DFT results

N at the (10-13)[1-210] symmetric tilt grain boundary in hcp Ru (interstitial, 1.5 solute atoms per nm²) was studied in r2SCAN, where its minimum N-Ru internuclear distance equals 1.92 Å, its q_Bader(N solute) equals -1.06 e and its expansion normal to the boundary relative to the clean boundary equals 0.07 Å.